Computed values

Q: What does HSE06 on r2SCAN geometries give for an O atom (bonded to 2 In and 1 Ga; 3.44 Å from the defect) at an O vacancy holding one H (charge -1; as H on metal; the missing O was bonded to 3 Ga; nearest metals Ga at 1.9 Å, Ga at 2.4 Å, Ga at 2.5 Å, Ga at 2.7 Å and Zn at 3.4 Å) in a-InGaZnO₄ model prepared by cooling at 3 K/ps (remark: such values missed their lab check; a learned potential made the glass; it may ionize in a larger cell; metals trap two of the electrons, and in HSE06 such forms are almost never as stable as charge +1)?
A: The quadrupole coupling C_Q of ¹⁷O is -4.99 MHz.